GaN, Mn atom occupying a Ga lattice site next to a vacant Ga site, charge -2, spin 3/2, about Cs symmetry, nucleus: Ga with 4 N at 1.94 to 1.96 Å, 3.21 Å from the atom with the most spin, mean of 2 alike by PBEsol on HSE06 geometries (remark: may be spin-contaminated) -> e²qQ/h for ⁶⁹Ga 4.95 MHz, spin density integrated over the atom's Voronoi cell 0.004 electrons
beta-Ga2O3 in C2/m, N on O's site next to Zn on Ga's site, charge +3, spin 1/2, on the Ga site with 4 O at a mean 1.84 Å and the O site with 3 Ga at a mean 1.91 Å, about Cs symmetry, nucleus: Ga with 4 O at 1.78 to 1.97 Å, 2.64 Å from the atom with the most spin, mean of 2 alike by DD-PBE0 on HSE06 geometries -> e²qQ/h for ⁶⁹Ga 46.1 MHz, spin density integrated over the atom's Voronoi cell 0.011 electrons